Pb<sub>3</sub>O<sub>4</sub>(110) (Pbam) on a MoSe<sub>2</sub>(0001) (P6<sub>3</sub>/mmc) substrate / r2SCAN+rVV10 with HSE06 band edges / valence-band offset (Pb<sub>3</sub>O<sub>4</sub> minus MoSe<sub>2</sub>): -0.17 eV / conduction-band offset (Pb<sub>3</sub>O<sub>4</sub> minus MoSe<sub>2</sub>): 0.17 eV
Ti3Pt5 on 6H-SiC(0001) / DFT-r2SCAN / γ<sub>int</sub>: 1.65 J m⁻²
In deposited on AlGaSb<sub>2</sub>(001) / r2SCAN with HSE06 band edges (remark: this method failed a lab check: a barrier's change between two contacts on one III–V crystal; this method failed a lab check: a barrier's change between two nitrides or other such compounds on Si or Ge) / electron Schottky barrier: 0.64 eV / hole Schottky barrier: 0.21 eV
BaAg<sub>5</sub>(0001) (P6/mmm) deposited on ScAl<sub>3</sub>N<sub>4</sub>(010) (Cm) [wurtzite (11-20)] / r2SCAN+rVV10 / minimum distance across the interface d<sub>min</sub>: 2.39 Å / interface dipole: 0.97 eV
Imma BaAg2(011) on F-43m CdS(110) / r2SCAN+rVV10 with HSE06 band edges (remark: this method failed a lab check: a barrier's change between two metals on one substrate) / electron Schottky barrier: 0.35 eV / hole Schottky barrier: 1.76 eV
Nb<sub>2</sub>O<sub>5</sub>(001) (C2/c) on an Ag<sub>2</sub>O(110) (Pn-3m) substrate / r2SCAN+rVV10 with HSE06 band edges / valence-band offset (Nb<sub>2</sub>O<sub>5</sub> minus Ag<sub>2</sub>O): -1.89 eV / conduction-band offset (Nb<sub>2</sub>O<sub>5</sub> minus Ag<sub>2</sub>O): 1.19 eV
HfGe on AlSb(001) / r2SCAN with HSE06 band edges (remark: this method failed its lab check) / electron Schottky barrier: 0.87 eV / hole Schottky barrier: 0.71 eV
Zr<sub>5</sub>Pb<sub>3</sub> deposited on ZnO(0001) / DFT-r2SCAN / γ<sub>int</sub>: -2.52 J m⁻²
La<sub>2</sub>Ni<sub>3</sub> deposited on 4H-SiC(0001) / r2SCAN with HSE06 band edges (remark: this method failed its lab check) / electron Schottky barrier: 1.19 eV / hole Schottky barrier: 1.95 eV
InGaP<sub>2</sub>(100) (P-4m2) [zincblende (110)] deposited on ZnSe(110) (F-43m) / r2SCAN+rVV10 / W<sub>sep</sub>: 1.46 J m⁻² / closest atomic contact across the interface: 2.31 Å / interface dipole: 0.16 eV
PtTeSe on PdSe2 / r2SCAN+rVV10 / binding energy between the layers: 16.64 meV/Å² / van der Waals gap: 3.153 Å / interface dipole: 0.144 eV
InAs(110) (F-43m) deposited on CdZnTe<sub>2</sub>(100) (P-4m2) [zincblende (110)], fit 3 / r2SCAN+rVV10 / W<sub>sep</sub>: 0.47 J m⁻² / closest atomic contact across the interface: 2.43 Å / interface dipole: -0.07 eV
Tl<sub>3</sub>Ca on an a-Al<sub>2</sub>O<sub>3</sub> substrate / DFT-r2SCAN (remark: a learned potential made the glass) / metal work function after separation from the dielectric: 2.817 eV / work of adhesion W<sub>ad</sub> for rigid separation: 1.563 J m⁻²
Sc<sub>2</sub>O<sub>3</sub>(110) (Ia-3) deposited on ZrS<sub>3</sub>(001) (P2<sub>1</sub>/m) / r2SCAN+rVV10 / W<sub>sep</sub>: 0.49 J m⁻² / minimum distance across the interface d<sub>min</sub>: 2.78 Å / interface dipole: 0.34 eV
MoZr on an a-ZrO<sub>2</sub> substrate / r2SCAN with HSE06 band edges (remark: a learned potential made the glass; doubtful) / hole Schottky barrier: 4.111 eV
P-6m2 WN(0001) on P31c Si3N4(10-10) / r2SCAN+rVV10 / minimum distance across the interface d<sub>min</sub>: 1.94 Å / interface dipole: 1.01 eV